Calculated properties

formula, space group, system, functional, remark, step formation energy per length (extrapolated to an isolated step from terraces 4.0 to 14.7 Å wide) [meV/Å]
Rh, Fm-3m, "step along [001] on the (110) surface, unreconstructed, one layer high", RPBE on rescaled PBEsol geometries, the same calculation in r2SCAN+rVV10 missed its lab check; not converged with the slab's thickness or the k-mesh, 60.5